Calculated properties

[r²SCAN+rVV10] vacuum-separated HfO2 (001) slab containing 6 cation planes and constructed from the antipolar orthorhombic structure (space group Pbca), indexing cell: 10.0 × 5.2 × 5.0 Å, adsorbates: none (remark: not checked against measurements): mean bond length in cation layer 1 (counted from the surface, mean of both faces) = 2.077 Å, mean bond length in cation layer 2 (counted from the surface, mean of both faces) = 2.129 Å, mean bond length in cation layer 3 (counted from the surface, mean of both faces) = 2.133 Å
[r²SCAN-D4//PBE0-D3(BJ)] gas-phase reaction WO(OiPr)4 → W(O)H(OiPr)3 + Me2CO (remark: not checked against measurements): reaction enthalpy at 298 K = 153.4 kJ/mol
[ωB97M-V//ωB97X-D3(BJ)] gaseous RhCp(OH2)⁻, in loosely held pieces, anion of: aqua(cyclopentadienyl)rhodium: ground-state spin multiplicity = 4
[r2SCAN meta-GGA] amorphous indium gallium zinc oxide with an atomic ratio of In:Ga:Zn = 1:3:6, Zn atom (neighbours O at 1.89, 1.93, 2.01 and 2.01 Å; nearest metal Ga at 2.81 Å; 4.57 Å from the defect) at an O vacancy (charge +1; the missing O was bonded to 2 Ga and 1 Zn; nearest metals Ga at 1.7 Å, Ga at 1.8 Å, Zn at 2.6 Å, Zn at 3.2 Å and Ga at 3.3 Å) (remark: not checked against measurements; a learned potential made the glass; the isotropic part lacks core polarization; this form is never the stable one in HSE06): isotropic ⁶⁷Zn hyperfine coupling = 6.9 MHz, principal ⁶⁷Zn hyperfine value (smallest in size) = 6.2 MHz, principal ⁶⁷Zn hyperfine value (middle in size) = 6.3 MHz, principal ⁶⁷Zn hyperfine value (largest in size) = 8.4 MHz